Computed values

At the PET-OMat-S (machine-learned potential) level, CdCa3O (space group Pm-3m) shows a K_0 of 45 GPa.
According to r2SCAN, Na2N2F (space group C2/m) has a D_calc of 2.489 g/cm^3, an average nearest-neighbor distance ⟨d_NN⟩ of 1.855 Å, a length of lattice vector a of 6.055 Å, a unit-cell edge length b of 3.286 Å, a c lattice constant of 6.791 Å and a conventional-cell β of 113.3 deg.